DFT results

Calculations on CaGeH (R-3m) with isotropic Eliashberg theory in PBEsol yield a superconducting critical temperature Tc from the isotropic Eliashberg equations of 0.0 K.
Calculations on La2Th (R-3m, no. 166) with isotropic Eliashberg theory in PBEsol yield a superconducting critical temperature Tc from the isotropic Eliashberg equations of 4.2 K.
Calculations on Ac2Hg2InGa5 (P-4m2, no. 115) with isotropic Eliashberg theory in PBEsol yield a superconducting critical temperature Tc from the isotropic Eliashberg equations of 0.0 K.
With isotropic Eliashberg theory in PBEsol, we obtain for Sr3Al4Si2 (P-3m1) a superconducting critical temperature Tc from the isotropic Eliashberg equations of 1.9 K.